Calculated properties

PET-OMat-S (machine-learned potential) gives CoAl4 [R-3m] a volume of 14.7 Å3/atom.